Computed values

compound  symmetry  method  remark  result
MgHg3Ir2Cu6  R3m  DFT-r2SCAN  -  D$_{calc}$ 12.82 g cm⁻³; average nearest-neighbor distance 2.601 angstrom; cell parameter a 4.868 angstrom; unit-cell parameter c 26.35 angstrom; average nearest-neighbor distance around Mg (CN = 16) 2.965 angstrom; average nearest-neighbor distance around Hg (CN = 16) 3.000 angstrom
AgCNb$_2$  R$\bar{3}$m  GAM  without LO-TO splitting  ω$_{max}$(Γ) 622 cm⁻¹